crystal  case  method  remark  result
clean GaAs(110) surface after uptake of 5.9 Br atoms/nm²  periodic surface cell, 1.35 nm² in area  r2SCAN+rVV10  a rebuilt layer, which a real surface needn't reach; from a provisional projection  mean Br-Ga ICOHP for added Br bonded to 2 Ga -4.03 eV; mean Br-Ga bond order (ICOBI) for added Br bonded to 2 Ga 0.61
pristine GaN(10-10) after adsorption of 4.1 HBr/nm²  periodic surface cell, 0.99 nm² in area  r2SCAN+rVV10  from a provisional projection  mean Br-Ga ICOHP for added Br bonded to 1 Ga -6.37 eV; mean Br-Ga bond order (ICOBI) for added Br bonded to 1 Ga 0.89